Relaxed structures from a DFT study of the aqueous equilibrium [Hf(C2H5NO2)(OH)2(H2O)3]²⁺ + C2H5NO2 ⇌ [Hf(C2H4NO2)(C2H5NO2)(OH)(H2O)3]²⁺ + H2O; ligand, in any protonation state: glycinate

They can include metastable forms and fragments. Learned potentials proposed many of the starting structures.

A dissolved species (4 C, 18 H, 1 Hf, 2 N and 9 O atoms, charge +2, singlet), relaxed in B3LYP-D4 in a continuum of water:
34
pbc="F F F"
Hf -0.051 1.347 0.617
N -1.983 -1.197 -1.402
C -1.113 -0.878 -2.56
C -0.561 0.545 -2.539
O -0.095 1.004 -3.581
O -0.604 1.178 -1.42
H -2.274 -2.182 -1.437
H -1.507 -1.031 -0.47
H -0.262 -1.572 -2.55
H -1.679 -1.04 -3.486
N 1.556 -2.068 0.677
C 2.18 -1.793 -0.64
C 2.358 -0.307 -0.946
O 1.716 0.534 -0.213
O 3.095 0.005 -1.881
H 0.628 -1.571 0.803
H 2.166 -1.774 1.451
H 3.155 -2.294 -0.683
H 1.537 -2.226 -1.419
O -2.251 1.998 0.368
O 1.493 1.034 2.322
O 0.444 3.257 0.651
O -0.748 -0.581 0.996
O -1.047 1.791 2.667
H 1.212 0.641 3.164
H -1.279 -0.864 1.754
H 0.491 4.125 1.063
H -2.752 1.606 -0.364
H -0.616 2.455 3.23
H -2.841 -0.63 -1.411
H 1.394 -3.077 0.79
H -2.817 1.972 1.157
H 2.297 0.56 2.052
H -1.244 1.033 3.241

A dissolved species (4 C, 16 H, 1 Hf, 2 N and 8 O atoms, charge +2, singlet), relaxed in B3LYP-D4 in a continuum of water:
31
pbc="F F F"
Hf -0.297 1.041 1.361
N 0.013 0.955 -3.399
C -0.643 2.055 -2.65
C -0.421 1.863 -1.169
O 0.632 1.305 -0.747
O -1.308 2.201 -0.334
H 1.035 0.969 -3.284
H -0.189 1.023 -4.405
H -1.716 2.048 -2.874
H -0.213 3.016 -2.968
N 0.509 -2.84 1.037
C 0.079 -2.76 -0.381
C -0.694 -1.483 -0.679
O -1.031 -1.262 -1.846
O -0.945 -0.716 0.321
H -0.296 -2.879 1.677
H 1.077 -3.682 1.202
H -0.547 -3.633 -0.613
H 0.974 -2.792 -1.017
O -0.168 -0.114 3.302
O 1.718 -0.172 1.391
O 0.77 2.609 1.956
O -2.021 1.474 2.288
H 2.264 -0.025 0.599
H -2.654 2.078 1.874
H 1.67 2.841 1.688
H 0.333 -0.935 3.434
H 1.072 -2.008 1.299
H -0.331 0.035 -3.051
H 2.309 -0.032 2.151
H -0.979 -0.181 3.834

A dissolved species (4 C, 16 H, 1 Hf, 2 N and 8 O atoms, charge +2, singlet), relaxed in B3LYP-D4 in a continuum of water:
31
pbc="F F F"
Hf -0.56 0.272 1.208
N -1.825 1.029 -0.613
C -3.069 0.268 -0.826
C -2.95 -1.106 -0.186
O -1.946 -1.238 0.632
O -3.764 -1.996 -0.417
H -2.029 2.028 -0.524
H -1.217 0.945 -1.434
H -3.322 0.168 -1.89
H -3.903 0.786 -0.328
N 2.254 -0.109 -2.554
C 2.63 -1.225 -1.65
C 1.78 -1.251 -0.393
O 0.874 -0.349 -0.297
O 2.008 -2.128 0.454
H 2.368 0.808 -2.099
H 2.843 -0.111 -3.4
H 3.687 -1.111 -1.375
H 2.509 -2.171 -2.194
O 0.114 -1.621 2.227
O -1.701 1.068 2.544
O 0.275 2.319 0.678
O 1.299 0.695 2.487
H 1.273 -0.178 -2.858
H -0.57 -2.312 2.224
H 0.878 -1.98 1.68
H -2.18 1.534 3.236
H -0.273 3.113 0.795
H 0.769 2.436 -0.152
H 1.878 -0.015 2.809
H 1.871 1.432 2.216

A dissolved species (4 C, 18 H, 1 Hf, 2 N and 9 O atoms, charge +2, singlet), relaxed in B3LYP-D4 in a continuum of water:
34
pbc="F F F"
Hf -0.596 0.315 -0.596
N -0.351 0.762 1.731
C -1.141 -0.126 2.596
C -2.312 -0.704 1.815
O -2.237 -0.559 0.532
O -3.236 -1.285 2.389
H -0.631 1.735 1.878
H 0.638 0.719 1.986
H -0.519 -0.974 2.919
H -1.508 0.381 3.499
N 3.045 -0.358 -0.026
C 2.656 -1.319 1.036
C 1.319 -2.011 0.779
O 0.451 -1.37 0.073
O 1.119 -3.116 1.279
H 2.323 0.402 -0.179
H 3.933 0.099 0.219
H 2.568 -0.763 1.981
H 3.448 -2.07 1.145
O -0.809 1.751 -2.454
O -2.097 -0.674 -1.987
O -1.971 2.077 -0.154
O 1.059 1.512 -0.506
O 0.643 -0.557 -2.362
H -2.116 -0.689 -2.957
H 1.17 2.232 0.13
H 0.812 -1.512 -2.311
H 0.027 2.155 -2.736
H -2.805 1.92 0.319
H 3.191 -0.831 -0.927
H -1.29 1.507 -3.261
H -2.17 2.644 -0.919
H -2.975 -0.919 -1.654
H 0.362 -0.375 -3.274

A dissolved species with 12 outer waters (4 C, 40 H, 1 Hf, 2 N and 20 O atoms, charge +2, singlet), relaxed in B3LYP-D4 in a continuum of water:
67
pbc="F F F"
Hf -0.873 1.16 0.697
N -0.189 1.149 -3.946
C -0.813 2.323 -3.294
C -0.782 2.125 -1.794
O 0.256 1.654 -1.235
O -1.797 2.342 -1.077
H 0.832 1.077 -3.715
H -0.274 1.145 -4.978
H -1.848 2.428 -3.637
H -0.246 3.227 -3.557
N 0.359 -2.544 0.393
C -0.01 -2.553 -1.037
C -0.885 -1.372 -1.425
O -1.197 -1.238 -2.619
O -1.252 -0.581 -0.49
H -0.48 -2.617 1.005
H 1.002 -3.339 0.609
H -0.542 -3.486 -1.268
H 0.905 -2.523 -1.643
O -0.857 -0.062 2.541
O 1.265 0.254 0.859
O -0.147 2.793 1.549
O -2.83 1.312 1.305
H 1.942 0.643 0.284
H -3.4 1.9 0.787
H 0.791 3.046 1.713
H 0.005 -0.137 3.026
H 0.837 -1.659 0.635
H -0.631 0.274 -3.606
H 1.635 0.212 1.78
H -1.253 -0.978 2.478
O 2.936 -1.789 -3.402
H 3.753 -1.913 -3.911
H 3.021 -2.392 -2.646
O 0.455 -2.146 -4.728
H -0.159 -1.951 -3.988
H 1.345 -2.056 -4.325
O -1.945 -2.446 2.109
H -2.813 -2.083 1.779
H -2.154 -3.033 2.851
O 1.491 2.398 4.763
H 0.534 2.666 4.691
H 1.768 2.586 5.672
O -4.118 -1.115 1.269
H -3.683 -0.224 1.246
H -4.378 -1.293 0.352
O -3.332 1.627 3.978
H -3.265 0.75 4.383
H -3.181 1.472 3.01
O 2.134 -4.702 0.819
H 2.828 -4.528 1.475
H 1.703 -5.513 1.133
O -1.009 3.189 4.142
H -0.775 3.105 3.186
H -1.806 2.618 4.233
O -0.044 -0.085 -6.517
H 0.747 0.078 -7.053
H 0.188 -0.858 -5.944
O 1.647 0.042 3.487
H 2.107 -0.663 3.967
H 1.676 0.857 4.055
O 2.405 3.46 2.359
H 2.231 3.121 3.267
H 3.103 2.887 2.008
O 2.445 0.927 -2.953
H 1.988 1.069 -2.104
H 2.639 -0.036 -3

A dissolved species with 12 outer waters (4 C, 40 H, 1 Hf, 2 N and 20 O atoms, charge +2, singlet), relaxed in B3LYP-D4 in a continuum of water:
67
pbc="F F F"
Hf -1.321 0.62 0.737
N 0.665 1.372 -3.707
C -0.757 1.467 -3.327
C -0.961 1.192 -1.861
O -0.015 0.766 -1.142
O -2.096 1.358 -1.325
H 1.218 2.145 -3.264
H 0.764 1.456 -4.743
H -1.343 0.73 -3.895
H -1.14 2.468 -3.57
N -0.173 -3.013 1.628
C -0.239 -3.361 0.195
C -0.911 -2.286 -0.644
O -0.815 -2.36 -1.879
O -1.55 -1.367 -0.021
H -1.115 -2.922 2.063
H 0.364 -3.739 2.154
H -0.8 -4.3 0.075
H 0.779 -3.522 -0.182
O -1.519 0.018 2.874
O 0.724 -0.268 1.35
O -0.547 2.426 1.157
O -3.315 0.892 1.096
H 1.488 -0.187 0.714
H -3.809 1.297 0.368
H 0.332 2.613 0.751
H -0.702 0.081 3.43
H 0.297 -2.096 1.739
H 1.075 0.461 -3.415
H 1.042 -0.006 2.247
H -1.922 -0.883 3.027
O 2.719 -0.003 -0.407
H 2.412 -0.429 -1.244
H 3.565 -0.421 -0.187
O 0.521 3.116 3.542
H -0.004 2.921 2.719
H -0.036 3.681 4.099
O 1.906 3.576 -2.477
H 2.022 3.351 -1.52
H 2.791 3.81 -2.794
O -4.677 -1.408 1.583
H -4.824 -1.834 0.725
H -4.208 -0.555 1.373
O 0.802 1.619 -6.537
H 1.001 0.781 -6.984
H 1.491 2.228 -6.848
O 2.95 3.849 2.443
H 2.121 3.642 2.936
H 3.651 3.377 2.917
O 1.675 -1.159 -2.718
H 2.218 -1.759 -3.253
H 0.866 -1.664 -2.495
O -2.624 -2.409 2.982
H -3.449 -2.164 2.479
H -2.914 -2.798 3.82
O 2.045 2.734 0.1
H 2.367 1.816 -0.01
H 2.503 3.107 0.891
O -2.969 -1.313 -3.324
H -2.191 -1.644 -2.823
H -3.158 -2.011 -3.968
O 1.278 -5.071 2.923
H 2.24 -4.956 2.873
H 1.094 -5.172 3.87
O 0.91 0.479 3.94
H 0.857 1.467 3.996
H 1.347 0.162 4.744

A dissolved species with 12 outer waters (4 C, 40 H, 1 Hf, 2 N and 20 O atoms, charge +2, singlet), relaxed in B3LYP-D4 in a continuum of water:
67
pbc="F F F"
Hf -0.976 0.296 0.212
N -1.982 0.721 -1.869
C -3.3 0.086 -2.007
C -3.31 -1.191 -1.189
O -2.316 -1.321 -0.368
O -4.204 -2.034 -1.315
H -2.042 1.727 -2.03
H -1.344 0.344 -2.587
H -3.562 -0.14 -3.051
H -4.077 0.75 -1.598
N 2.306 0.113 -3.061
C 2.758 -0.905 -2.088
C 1.809 -1 -0.91
O 0.795 -0.234 -0.928
O 2.075 -1.81 0.005
H 2.247 1.051 -2.604
H 2.96 0.178 -3.849
H 3.759 -0.643 -1.72
H 2.816 -1.884 -2.584
O -0.316 -1.509 1.359
O -2.397 1.138 1.246
O -0.303 2.298 -0.453
O 0.462 0.972 1.867
H 1.36 -0.146 -3.437
H -0.809 -2.378 1.3
H 0.61 -1.724 1.091
H -2.535 1.886 1.864
H -0.49 3.083 0.147
H 0.615 2.404 -0.824
H 1.288 0.443 2.025
H 0.779 1.911 1.896
O 0.904 -4.391 -0.437
H 0.161 -4.342 0.205
H 1.449 -3.609 -0.228
O -0.225 -0.826 -3.784
H -0.465 -1.035 -4.699
H -0.354 -1.665 -3.271
O -3.661 -4.389 -0.004
H -3.877 -3.551 -0.486
H -3.585 -5.065 -0.695
O 2.175 2.477 -1.473
H 2.781 2.325 -0.704
H 2.422 3.34 -1.837
O -2.371 3.198 3.077
H -1.852 2.637 3.706
H -3.105 3.577 3.582
O -0.687 4.335 1.182
H 0.196 4.205 1.589
H -1.32 4.026 1.869
O -0.739 -2.998 -2.215
H -1.216 -2.536 -1.503
H -0.073 -3.537 -1.729
O 3.665 2.054 0.769
H 4.621 2.217 0.778
H 3.524 1.197 1.238
O -0.831 1.366 4.381
H -0.356 1.117 3.56
H -0.141 1.68 4.985
O 2.874 -0.214 2.107
H 2.784 -0.975 1.497
H 3.249 -0.559 2.931
O -1.307 -3.969 1.241
H -2.177 -4.143 0.788
H -1.362 -4.404 2.105
O 1.72 3.396 2.158
H 1.981 3.507 3.085
H 2.526 3.073 1.688

A dissolved species with 12 outer waters (4 C, 40 H, 1 Hf, 2 N and 20 O atoms, charge +2, singlet), relaxed in B3LYP-D4 in a continuum of water:
67
pbc="F F F"
Hf -1.511 0.111 0.149
N -2.419 0.584 -1.981
C -3.743 -0.01 -2.219
C -3.951 -1.179 -1.274
O -3.105 -1.262 -0.304
O -4.892 -1.969 -1.433
H -2.446 1.594 -2.13
H -1.751 0.211 -2.672
H -3.876 -0.343 -3.259
H -4.53 0.727 -1.999
N 1.889 -0.247 -3.089
C 2.231 -1.235 -2.047
C 1.184 -1.304 -0.95
O 0.132 -0.603 -1.113
O 1.401 -2.039 0.035
H 1.828 0.712 -2.682
H 2.614 -0.246 -3.839
H 3.2 -0.97 -1.6
H 2.328 -2.229 -2.505
O -1.013 -1.759 1.248
O -2.684 1.016 1.456
O -0.788 2.137 -0.479
O 0.18 0.565 1.512
H 0.966 -0.457 -3.525
H -1.585 -2.584 1.222
H -0.095 -2.031 0.994
H -2.376 1.606 2.177
H -0.564 2.785 0.249
H -0.009 2.169 -1.094
H 0.466 -0.001 2.273
H 0.95 1.139 1.244
O -1.536 2.67 3.435
H -2.083 3.205 4.029
H -0.868 2.219 4.015
O 1.141 -0.835 3.606
H 1.969 -1.148 3.165
H 0.642 -1.634 3.834
O 2.162 2.198 0.837
H 2.96 1.946 1.368
H 1.741 2.98 1.241
O 3.256 -1.477 2.012
H 2.715 -1.726 1.228
H 3.862 -2.219 2.163
O 0.363 1.459 4.965
H 1.123 2.05 5.082
H 0.726 0.662 4.517
O -0.068 3.831 1.468
H -0.306 4.762 1.34
H -0.609 3.516 2.238
O 1.578 2.246 -1.793
H 1.986 2.267 -0.89
H 1.835 3.077 -2.222
O 3.888 -0.367 -5.118
H 3.753 0.258 -5.849
H 4.778 -0.165 -4.788
O -2.38 -4.019 1.352
H -1.953 -4.699 0.809
H -3.322 -3.99 1.04
O 4.271 1.105 2.123
H 3.96 0.17 2.099
H 4.369 1.315 3.064
O -0.749 -0.737 -4.141
H -0.927 -0.451 -5.051
H -0.991 -1.676 -4.127
O -4.975 -3.838 0.565
H -4.981 -3.191 -0.186
H -5.362 -4.651 0.207

A dissolved species with 12 outer waters (4 C, 42 H, 1 Hf, 2 N and 21 O atoms, charge +2, singlet), relaxed in B3LYP-D4 in a continuum of water:
70
pbc="F F F"
Hf -0.205 0.03 0.279
N 0.181 0.604 2.582
C -0.549 -0.227 3.546
C -1.708 -0.931 2.86
O -1.78 -0.795 1.589
O -2.505 -1.614 3.528
H -0.113 1.579 2.661
H 1.181 0.595 2.788
H 0.114 -1.006 3.949
H -0.93 0.35 4.401
N 3.383 -0.83 1.151
C 2.872 -1.805 2.143
C 1.526 -2.42 1.764
O 0.732 -1.697 1.064
O 1.253 -3.551 2.174
H 2.705 -0.054 0.954
H 4.273 -0.4 1.498
H 2.74 -1.277 3.1
H 3.618 -2.595 2.283
O -0.37 1.209 -1.704
O -1.836 -0.922 -0.973
O -1.539 1.785 0.73
O 1.524 1.168 0.382
O 0.972 -1.031 -1.387
H -1.741 -0.911 -1.961
H 1.955 1.404 -0.453
H 0.785 -2.021 -1.432
H 0.252 1.969 -1.827
H -2.478 1.572 0.506
H 3.587 -1.285 0.254
H -1.257 1.567 -1.962
H -1.343 2.651 0.266
H -2.038 -1.872 -0.722
H 0.724 -0.665 -2.25
O 5.721 0.319 2.225
H 6.534 -0.176 2.037
H 5.901 1.217 1.904
O 3.076 4.466 -0.497
H 3.909 3.972 -0.459
H 2.589 4.217 0.328
O 1.119 3.445 -2.065
H 1.18 3.801 -2.964
H 1.909 3.792 -1.574
O -2.224 -3.472 -0.372
H -2.62 -3.609 0.531
H -2.817 -3.927 -0.989
O 0.368 -3.596 -1.517
H 0.078 -3.662 -2.459
H -0.468 -3.646 -1.006
O -3.301 -3.801 2.086
H -3.101 -2.986 2.612
H -4.268 -3.842 2.04
O -1.595 -0.931 -3.672
H -1.005 -0.191 -3.892
H -2.422 -0.741 -4.141
O -1.208 4.076 -0.622
H -1.859 3.767 -1.285
H -0.351 3.986 -1.095
O -3.878 0.879 -0.348
H -4.726 0.608 0.035
H -3.379 0.058 -0.55
O 1.497 3.594 1.567
H 0.624 3.974 1.384
H 1.461 2.683 1.17
O -0.593 -3.5 -4.099
H -0.919 -2.572 -4.057
H 0.062 -3.508 -4.813
O -2.755 2.41 -2.305
H -3.382 1.926 -1.722
H -3.142 2.397 -3.193

A dissolved species with 12 outer waters (4 C, 42 H, 1 Hf, 2 N and 21 O atoms, charge +2, singlet), relaxed in B3LYP-D4 in a continuum of water:
70
pbc="F F F"
Hf 0.141 0.601 0.573
N 0.654 1.075 2.87
C -0.025 0.21 3.847
C -1.176 -0.535 3.197
O -1.253 -0.454 1.917
O -1.962 -1.202 3.889
H 0.381 2.049 3.016
H 1.664 1.044 3.019
H 0.674 -0.551 4.223
H -0.398 0.772 4.715
N 3.776 -0.322 0.372
C 3.617 -0.994 1.683
C 2.243 -1.644 1.836
O 1.269 -1.097 1.208
O 2.133 -2.635 2.563
H 3.092 0.465 0.269
H 4.721 0.067 0.281
H 3.732 -0.243 2.48
H 4.403 -1.75 1.796
O -0.332 2.128 -1.195
O -1.579 -0.241 -0.599
O -1.234 2.258 1.226
O 1.839 1.757 0.451
O 1.072 -0.306 -1.248
H -1.636 -0.096 -1.571
H 2.267 2.236 1.192
H 0.92 -1.285 -1.351
H 0.48 2.523 -1.589
H -2.139 2.04 1.621
H 3.635 -1.017 -0.396
H -0.829 1.736 -1.942
H -1.394 2.837 0.462
H -2.495 -0.34 -0.225
H 1.089 0.094 -2.15
O 0.586 -2.92 -1.463
H -0.025 -2.839 -2.236
H 0.001 -3.049 -0.678
O -3.595 1.65 2.164
H -3.872 0.922 1.554
H -4.246 2.357 2.041
O -1.086 -2.384 -3.579
H -1.95 -2.822 -3.544
H -1.281 -1.426 -3.467
O -1.088 -3.159 0.75
H -1.186 -2.258 1.116
H -1.983 -3.405 0.471
O -3.984 -2.343 2.442
H -3.233 -1.977 2.979
H -3.684 -3.22 2.157
O 3.386 -2.607 -1.264
H 2.43 -2.797 -1.384
H 3.765 -2.653 -2.155
O 1.279 0.901 -3.699
H 1.92 0.491 -4.299
H 1.734 1.668 -3.283
O -1.404 0.414 -3.238
H -2.09 0.764 -3.858
H -0.524 0.604 -3.629
O 3.17 3.024 2.542
H 2.64 3.683 3.017
H 3.946 3.515 2.232
O -3.308 1.34 -4.963
H -3.907 0.638 -5.263
H -3.893 2.016 -4.585
O 2.227 2.799 -1.954
H 2.519 3.722 -1.933
H 2.26 2.461 -1.012
O -4.017 -0.483 0.497
H -4.801 -0.57 -0.066
H -4.052 -1.236 1.15

A dissolved species with 12 outer waters (4 C, 42 H, 1 Hf, 2 N and 21 O atoms, charge +2, singlet), relaxed in B3LYP-D4 in a continuum of water:
70
pbc="F F F"
Hf -0.666 0.688 0.371
N -0.165 0.293 -4.639
C -1.311 0.78 -3.848
C -1.035 0.768 -2.364
O 0.075 0.383 -1.907
O -1.95 1.118 -1.567
H 0.668 0.934 -4.549
H -0.422 0.242 -5.653
H -2.188 0.148 -4.046
H -1.552 1.805 -4.164
N 0.63 -2.77 -1.102
C -0.648 -2.816 -1.86
C -1.769 -2.075 -1.14
O -2.942 -2.285 -1.471
O -1.407 -1.249 -0.237
H 0.591 -3.369 -0.267
H 1.409 -3.11 -1.681
H -0.921 -3.864 -2.031
H -0.487 -2.332 -2.833
O -0.769 -0.886 2.149
O 1.373 -0.32 0.374
O 0.017 2.538 -0.255
O -2.436 1.243 1.211
H 2.097 0.233 -0.031
H -2.769 2.127 1.004
H 0.196 3.122 0.495
H -0.613 -1.774 1.792
H 0.874 -1.815 -0.766
H 0.124 -0.646 -4.341
H 1.751 -0.641 1.241
H -0.266 -0.839 3.004
O 0.207 1.671 2.211
H 1.199 1.728 2.3
H -0.196 1.599 3.113
O -0.938 0.265 -7.351
H -1.393 -0.546 -7.631
H -0.197 0.355 -7.971
O 1.934 2.098 -4.469
H 2.803 1.684 -4.579
H 1.941 2.475 -3.552
O -3.463 -1.416 2.965
H -2.524 -1.287 2.719
H -3.937 -1.221 2.124
O 2.545 -0.986 2.679
H 3.113 -1.79 2.736
H 1.914 -1.018 3.429
O -0.899 1.492 4.677
H -0.79 2.252 5.268
H -1.871 1.27 4.677
O 3.323 1.333 -0.438
H 2.949 2.013 -1.056
H 4.146 1.017 -0.839
O 1.933 3.095 -1.946
H 2.142 4.036 -1.852
H 1.142 2.92 -1.343
O 0.507 -0.798 4.54
H 0.195 -1.481 5.152
H 0.053 0.042 4.802
O -4.402 -0.568 0.446
H -3.975 -1.147 -0.219
H -3.722 0.125 0.633
O -3.508 0.803 4.573
H -3.565 -0.013 4.012
H -3.873 0.547 5.433
O 2.905 1.74 2.334
H 2.976 0.787 2.567
H 3.142 1.751 1.382
O 4.169 -3.209 2.805
H 4.838 -3.209 2.102
H 3.687 -4.042 2.679

A dissolved species with 12 outer waters (4 C, 42 H, 1 Hf, 2 N and 21 O atoms, charge +2, singlet), relaxed in B3LYP-D4 in a continuum of water:
70
pbc="F F F"
Hf -0.714 1.105 0.845
N 1.01 0.496 -3.776
C -0.405 0.633 -3.375
C -0.547 0.894 -1.895
O 0.438 0.69 -1.128
O -1.652 1.248 -1.409
H 1.54 -0.152 -3.162
H 1.499 1.425 -3.73
H -0.939 -0.301 -3.604
H -0.871 1.443 -3.951
N 0.784 -2.584 0.443
C -0.132 -2.732 -0.709
C -1.354 -1.836 -0.57
O -2.344 -2.04 -1.287
O -1.26 -0.899 0.288
H 0.342 -2.958 1.301
H 1.694 -3.05 0.238
H -0.433 -3.784 -0.8
H 0.403 -2.441 -1.624
O -0.923 -0.124 2.8
O 1.337 0.224 1.333
O -0.099 2.974 0.165
O -2.645 1.587 1.236
H 2.137 0.499 0.792
H -2.956 1.52 2.158
H -0.308 3.724 0.74
H -0.979 -1.11 2.711
H 0.99 -1.588 0.639
H 1.078 0.144 -4.756
H 1.607 0.192 2.263
H -1.712 0.159 3.334
O -0.134 2.346 2.701
H 0.776 2.753 2.625
H -0.128 1.837 3.526
O 2.28 3.322 -0.857
H 2.611 4.194 -0.595
H 1.349 3.235 -0.468
O 3.355 0.948 -0.2
H 4.223 1.021 0.223
H 3.085 1.872 -0.45
O -4.753 -1.322 4.327
H -4.506 -1.867 5.089
H -4.457 -1.835 3.534
O -3.135 0.826 3.986
H -3.051 1.344 4.8
H -3.758 0.081 4.192
O 1.067 -0.463 -6.452
H 1.322 -1.397 -6.528
H 1.689 0.006 -7.031
O 2.167 3.033 -3.57
H 2.239 3.177 -2.593
H 3.075 3.094 -3.903
O -4.243 -0.5 0.209
H -3.667 -0.931 -0.458
H -3.7 0.255 0.541
O -3.841 -2.503 2.024
H -4.007 -1.776 1.364
H -4.344 -3.266 1.7
O 3.01 -0.991 -2.155
H 3.754 -0.938 -2.774
H 3.18 -0.278 -1.493
O 2.317 3.393 2.417
H 2.968 2.977 3.004
H 2.604 3.158 1.519
O -1.167 -2.84 2.59
H -1.123 -3.298 3.443
H -2.127 -2.822 2.35
O 3.225 -3.358 -0.714
H 3.223 -2.525 -1.246
H 4.039 -3.322 -0.19
